First-principles data

| Formula | System | Method | Remark | Stable charge state in the p-type limit (E$_{F}$ at the top of the 4H-SiC valence band) [e] | Lowest-formation-energy charge state at the 4H-SiC conduction band minimum [e] |
|---|---|---|---|---|---|
| V_C close to the interface between nitrided SiO$_{2}$ and the polar faces of 4H-SiC | interface 1, nitrided SiO$_{2}$ against the Si face ((0001)) of 4H-SiC, 3.8 Å into the 4H-SiC | TASK | one site in one model; shallow levels aren't counted | 2 | -2 |